Ti3Co5 [Cmmm], ε_[001] = +0.5%, uniaxial
functional: DFT (r2SCAN)
net moment: 0.2 μB/atom